Calculated properties

With EAM (force field), we obtain for Pd<sub>7</sub>Ag<sub>4</sub> in C2/m a Hill-averaged shear modulus G<sub>H</sub> of 39.14 GPa, a VRH Young's modulus of 108.0 GPa, an isotropic Poisson ratio (VRH) of 0.380, a longitudinal wave speed c<sub>L</sub> in a polycrystal of 4.199 km/s, a polycrystalline shear wave velocity of 1.847 km/s and an elastic-constant Debye temperature T<sub>D</sub> of 249.1 K.
With DFT (PBEsol), we obtain for In<sub>2</sub>AlGaS<sub>4</sub> in P1 (remark: doubtful: the gap is so narrow that the bands may be inverted) a harmonic mean of the directional hole effective masses of 0.470 m_e.